ruthenium substituted for tungsten at the (112)[1-10] symmetrical tilt grain boundary in C11b-structured WSi2, 0.82 nm² per solute atom
functional: DFT (r2SCAN)
remark: not checked against measurements
impurity segregation energy at the most favourable site with respect to a substitutional lattice site in bulk WSi2 (negative = exothermic): -0.47 eV